Q: What does PET-MAD-S 1.6 (machine-learned potential) give for Li3CuAg2At6 (P31m) (remark: without LO-TO splitting)?
A: The ω_max(Γ) is 275 cm-1.

Task: estimate the DFT-PBEsol result for MgYScAu2 (#119) (remark: without LO-TO splitting).
Answer: ω_max(Γ) 324 cm-1

Q: What does DFT-HSE06 give for Mg2Hg2SSe3 (P3m1) (remark: without LO-TO splitting)?
A: The ω_max(Γ) is 347 cm-1.

Q: What does HSE06+D3(BJ) give for BiSbAlS4Br (#8) (ε_biax = -0.8% in the (001) plane) (remark: without LO-TO splitting)?
A: The ω_max(Γ) is 374 cm-1.

Task: estimate the DFT-r2SCAN result for BaCu4P2 (#166) (remark: without LO-TO splitting).
Answer: ω_max(Γ) 298 cm-1

Task: estimate the DFT-PBEsol result for Cd6SeTe5 (#146) (remark: without LO-TO splitting).
Answer: ω_max(Γ) 170 cm-1

Task: estimate the DFT-r2SCAN result for InGaAlAs3 (#25) (remark: without LO-TO splitting).
Answer: ω_max(Γ) 365 cm-1

Task: estimate the PET-MAD-S 1.6 (machine-learned potential) result for HfZrTi2N4 (#25) (remark: without LO-TO splitting).
Answer: ω_max(Γ) 682 cm-1